- SiIOCH(CH$_{3}$)$_{2}$* decomposition to SiOCH(CH$_{3}$)$_{2}$* + I* on the Si termination of C49-TiSi$_{2}$(021) in the a < c < b cell setting: rev-vdW-DF2 (remark: this method missed its lab check; the surface itself rearranges; no saddle, as the path falls straight to the products) proposed-path barrier height above the adsorbed initial state 0.01 eV